First-principles data

crystal & symmetry & theory & mean relative phonon linewidth at 300 K (HSE06) [%] \\
\hline
K2MnV4O12 & P21/c & Boltzmann equation in the hybrid HSE06 & 10.0 \\